Computed values

Within rev-vdW-DF2, 2H-NbS2 in P63/mmc (+1% uniaxial strain along [11-20]) is found to have a density of states within about 0.2 eV of the Fermi level of 0.912 states/eV per atom, an energy relative to the unstrained cell of 0.865 meV/atom and a uniaxial stress, positive in tension of 1.544 GPa. Within r2SCAN, Fe2CoAl2Ga2 in Fmmm (-3% biaxial strain in the (001) plane) is found to have a volume of 12 Å³ per atom. Within PBEsol, Ni2CoMgB in P4/mmm is found to have a volume of 11 Å³ per atom. CoNiPd2 in P-6m2 was studied in PBEsol (remark: doubtful: two programs disagree under PBEsol), where its net moment equals 0.8 μB per atom. PtHfSr2O6 in C2/m (at 10 GPa) was studied in r2SCAN, where its calculated smallest direct gap equals 2.339 eV. SeO2 in P42/mbc was studied in HSE06+D3, where its calculated smallest direct gap equals 5.474 eV. C6H7N3O3 in P21/c (+1.6% biaxial strain in the (001) plane, other dimensions held) was studied in HSE06+D3(BJ), where its calculated band gap equals 4.2 eV. RbMgCrF6 in P312 was studied in PBEsol, where its elastic constant C44 equals 15.20 GPa, its largest spin moment on one atom equals 2.800 μB, its Poisson's ratio (Hill average) equals 0.308, its longitudinal speed of sound in a polycrystal equals 4.424 km/s, its transverse speed of sound in a polycrystal equals 2.329 km/s and its elastic Debye temperature equals 308.5 K. Pb5S2SeTe2 in I4mm was studied in PBEsol, where its volume equals 30 Å³ per atom. ordered Mg0.5Cd0.5Te in Cm (Cm order with 54% unlike pairs) was studied in HSE06, where its calculated band gap equals 2.3 eV. AgCo3Fe in Cmcm was studied in EAM (force field), where its bulk modulus equals 147 GPa. Within MS0, In2MgSiN4 in I-42m (+2.4% biaxial strain in the (001) plane, other dimensions held) is found to have a hole mass (harmonic mean over directions) of 0.921 m_e. cubic Laves phase Co2Y (+1.6% biaxial strain in the (111) plane) was studied in PBEsol, where its net moment equals 0.6 μB per atom. Experimentally, unstrained Co2Y (amorphous) has a saturation moment per atom of 1.07 μB (per Co atom, extrapolated to 0 K). Within PET-OMAD-S (machine-learned potential), MgCu2PbSe4 in I-4 is found to have a shear modulus (Hill average) of 15.72 GPa, a Young's modulus (Hill average) of 43.01 GPa, an elastic constant C11 of 67.12 GPa, an elastic constant C12 of 48.00 GPa, an elastic constant C13 of 48.29 GPa and an elastic constant C33 of 66.06 GPa. Al2Cu4Ru in I4mm was studied in HSE06, where its density of states within about 0.2 eV of the Fermi level equals 0.532 states/eV per atom. Within r2SCAN, Al3B5N5Sb3 in P3m1 is found to have a density of states within about 0.4 eV of the Fermi level of 0.331 states/eV per atom.